According to rVV10, Nb2 O5 (#59) has a volumetric mass density of 4.374 g cm⁻³, a ⟨d_NN⟩ of 1.876 Å, an a of 3.854 Å, a lattice parameter b of 13.08 Å, a lattice parameter c of 4.003 Å and an average Nb-site bond length (5 nearest neighbors) of 1.988 Å. In the lab, Nb2 O5 (phase not stated) shows a density of 4.6 g/cm³ (given as specific gravity).

According to DFT-HSE06, ordered CuAlTeSe0.5S0.5 (#1) has a volumetric mass density of 4.793 g cm⁻³, a ⟨d_NN⟩ of 2.397 Å, an a of 5.778 Å, a lattice parameter b of 5.773 Å, a lattice parameter c of 6.930 Å and an average distance from S to its 4 nearest neighbors of 2.315 Å.